DFT results

| Formula | Space group | System | Method | Remark | Result |
|---|---|---|---|---|---|
| α-quartz SiO2 | P3221 | N on O's site next to interstitial Cu, charge +1, spin 1/2, about C1 symmetry, nucleus: O with 2 Si at 1.61 to 1.63 Å, 2.82 Å from the atom with the most spin | DD-PBE0 on HSE06 geometries | - | isotropic ¹⁷O hyperfine coupling a -2.67 MHz; axial ¹⁷O hyperfine coupling b (A∥ = a + 2b) -1.42 MHz; quadrupole coupling eQVzz/h of ¹⁷O -5.51 MHz; net spin on the atom (in its Voronoi cell) 0.006 electrons |
| HfZrO4 (HZO) | Cmmm | Cr interstitial | r2SCAN with HSE06 band edges | a lower state may be missing; less sure for a partly filled d or f shell; an unsure finite-size correction; the host's gap may be too narrow | transition level above valence band (+4/+3) 0.97 eV; transition level below conduction band (+4/+3) 4.33 eV |
| amorphous InGaZnO4 | - | In atom (bonded to 5 O; 3.49 Å from the defect) at interstitial H (charge +1; as a hydroxyl; nearest metals Ga at 2.3 Å, In at 2.7 Å, In at 2.8 Å, Ga at 2.8 Å and In at 3.0 Å) | DFT (r2SCAN) | such values missed their lab check, which had only other elements; a learned potential made the glass | quadrupole coupling C_Q of ¹¹⁵In -263 MHz; field-gradient asymmetry η 0.61 |
| tetragonal hafnium oxide | - | Al on the Hf site, dopant-favourable growth limit, (Δμ_Al, Δμ_Hf) = (-6.62, -9.07) eV with respect to the elements | r2SCAN with HSE06 band edges | not checked against measurements | formation energy with Fermi level at valence band top (charge +1) 0.68 eV; formation energy with Fermi level at valence band top (charge 0) 2.46 eV; formation energy with Fermi level at valence band top (charge -1) 3.41 eV; formation energy with Fermi level in mid gap 0.22 eV |